Simulation summary

optB88-vdW//r²SCAN+rVV10 predicts that the reaction C7H5O2* + H* → PhCOOH at a full inhibitor layer of benzoic acid (bound by PhCOOH + OH* → C7H5O2* + H2O; 3.4 per nm²) on non-crystalline SiO<sub>2</sub> with 4.1 surface OH groups per square nanometer (surface cell area 1.45 nm²) (remark: r2SCAN+rVV10 missed its lab check on layers' densities and losses; an unconfirmed saddle; one patch of a glass that a learned potential made; the slab has a lower form) has an energy barrier of 0.74 eV and a largest barrier from a minimum on the path itself of 0.78 eV.
transition-state theory on r²SCAN+rVV10 predicts that HfCl4 adsorbed on a full inhibitor layer of aniline (bound by aniline + NH2* → C6H6N* + NH3; 3.8 per nm²), less one molecule per cell, on aminated monoclinic HfO2(001), with 3.8 bridging NH2 and 3.8 bridging OH per nm² (1.06 nm² cell) (remark: not checked against measurements; the slab has a lower form; with estimated vibrations) has an E<sub>a</sub>(molecular desorption, 250 °C) in the Arrhenius rate law of 1.97 eV, a log₁₀ of the Arrhenius prefactor for desorption of the intact molecule, in s⁻¹, at 250 °C of 18.3, a log10 of the molecular desorption rate constant in s⁻¹ at 150 °C of -5.2, a log10 of the molecular desorption rate constant in s⁻¹ at 250 °C of -0.7 and a log10 of the molecular desorption rate constant in s⁻¹ at 350 °C of 2.3.